Q: What does PBEsol give for the (001) surface of SrCuGe in P213 (9.7 Å film)?
A: The work function is 3.23 eV.

Q: What does PBEsol give for SnSi₁₃ in I4̄m2, tetragonal?
A: The calculated energy gap between occupied and unoccupied states is 0.186 eV.

Q: What does r2SCAN-L give for the point defect Co_{Ru} (next to 7 Ru and 6 Si) in Ru₅Si₃ in Pbam, orthorhombic (1 in 20) (remark: doubtful: it includes the strain energy of another functional's geometry)?
A: The substitutional energy is -0.10 eV.

Q: What does LDA give for a free-standing 2D crystal of CdI2-type VBr₂ (4 layers) (remark: not the ground state)?
A: The conduction band minimum below the vacuum level is 3.89 eV.

Q: What does LDA give for the point defect Te_{Se} (q = 0) (next to 3 Mo) in a sheet of WMo₂Se₃Te₃ (27-atom cell) (remark: doubtful)?
A: The VBM depth below vacuum is 5.15 eV.

Task: estimate the optB88-vdW result for the (001) TiTaO₄ surface in P2/c, monoclinic (7.5 Å film).
Answer: total magnetic moment per atom 0.15 μ_B/atom

Q: What does HSE06 give for the (010) Zr₆IrCu₅ surface in Cmmm, orthorhombic (13.6 Å film)?
A: The calculated band gap Eg is 0.00 eV.

Task: estimate the PBEsol result for the (001) BiInO₃ surface in Pnma, orthorhombic (11.2 Å film).
Answer: calculated band gap Eg 2.13 eV

Q: What does PET-MAD-S 1.6 (machine-learned potential) give for HfPtZn in Cmcm, orthorhombic (remark: without LO-TO splitting)?
A: The maximum zone-center phonon frequency (no LO-TO splitting) is 230 cm-1.

Q: What does r2SCAN give for a (010)-oriented film of Sr₂ScSbO₆ (about 11 Å thick, with S for the outermost O)?
A: The VBM depth below vacuum is 6.69 eV.

Task: estimate the PBEsol result for the point defect Zr_{W} in TaWGeSi₃ in P4mm, tetragonal (1 in 4).
Answer: average DOS within approximately ±0.4 eV of the Fermi level 0.267 states/eV per atom

Task: estimate the HSE06 result for Ir₃RhSn₂ in Pmn2₁, orthorhombic.
Answer: formation energy from the elements -0.20 eV/atom

Q: What does r2SCAN give for the point defect Pt_{Ni} in β-NiC₂O₄ (1 in 4) (remark: not the ground state)?
A: The net μ_spin per cell is 6 Bohr magnetons and the max. atomic spin moment ms is 1.696 Bohr magnetons.

Task: estimate the rSCAN result for a free-standing 2D crystal of PdTeI₂.
Answer: conduction band minimum below the vacuum level 5.51 eV

Task: estimate the HLE17 result for the (110) CrNi₄ surface in I4/m, tetragonal (3.9 Å film).
Answer: average DOS within approximately ±0.2 eV of the Fermi level 1.596 states/eV per atom

Task: estimate the HSE06 result for In₃GaTeSeS₂ in Pm, monoclinic (remark: doubtful: it includes the strain energy of another functional's geometry).
Answer: formation energy from the elements -0.50 eV/atom